Ag₅Ge₂In₂NaO₁₀ (space group C2/m) by DFT (r2SCAN) → net magnetic moment 0.00 μB/atom
FePd₂Te₂ (space group P2₁/m) by DFT (r2SCAN) → volume 20.8 Å³/atom